[RPBE] NiSi (space group Pnma), MnP-type structure, axes b < a < c, in compression along [010], other stresses relaxed (remark: not well converged with the k-mesh, so an early peak may not be real): compressive true stress σ_true at 4% compressive strain = 1.63 GPa, compressive true stress σ_true at 4.5% compressive strain = 1.56 GPa, compressive true stress σ_true at 5% compressive strain = 1.58 GPa, compressive true stress σ_true at 5.5% compressive strain = 1.59 GPa, compressive true stress σ_true at 6% compressive strain = 1.71 GPa, compressive true stress σ_true at 8% compressive strain = 2.43 GPa
[r2SCAN meta-GGA] MoSi2 (space group I4/mmm), C11b structure, in compression along [100], other stresses relaxed (remark: past the first instability in r2SCAN): compressive true stress σ_true at 17% compressive strain = 17.1 GPa, compressive true stress σ_true at 18% compressive strain = 16.3 GPa
[RPBE] Si3N4 (space group P63/m), β-Si3N4-type structure, in compression along [2-1-10], other stresses relaxed: compressive true stress σ_true at 0.8% compressive strain = 2.48 GPa, compressive true stress σ_true at 2% compressive strain = 6.16 GPa, compressive true stress σ_true at 4% compressive strain = 12.0 GPa, compressive true stress σ_true at 6% compressive strain = 17.5 GPa, compressive true stress σ_true at 8% compressive strain = 22.5 GPa, compressive true stress σ_true at 10% compressive strain = 27.1 GPa
[r2SCAN meta-GGA] Ta (space group Im-3m), in compression along [100], other stresses relaxed: compressive true stress σ_true at 6.2% compressive strain = 7.01 GPa, compressive true stress σ_true at 6.5% compressive strain = 6.78 GPa, compressive true stress σ_true at 7% compressive strain = 6.66 GPa, compressive true stress σ_true at 8% compressive strain = 7.72 GPa, compressive true stress σ_true at 10% compressive strain = 11.1 GPa